Simulation summary

Ba1 Cu1 S3 Ti1 [Cmcm]; r2SCAN meta-GGA; isochoric specific heat at 298 K 0.401 J/(g K)
CH$_3$NH$_3$AsO$_2$·H$_2$O [P2$_1$]; r2SCAN+rVV10; isochoric specific heat at 298 K 0.939 J/(g K)